DFT results

According to r2SCAN, Ni3Zn4 [P6_3/m] has a net moment of 0.00 μB/atom.